1. one H2S molecule on free-standing monolayer h-BN with a ten-atom hole (two fused rings) whose 8 rim atoms each carry one H, the relaxed defect's two sides differ, and one is called the upper, in its physisorption well on the upper side: HSE06-D3(BJ) on r2SCAN+rVV10 geometries theoretical gap between the filled and empty levels at Γ (in a periodic sheet of 94 atoms) 5.55 eV
2. one N2 molecule on free-standing 1L 1H-WS2 with a closest-spaced pair of S vacancies, one in the upper and one in the lower face, physically adsorbed: HSE06-D3(BJ) on r2SCAN+rVV10 geometries (remark: the molecule can also react with the sheet) theoretical gap between the filled and empty levels at Γ (in a periodic sheet of 79 atoms) 1.82 eV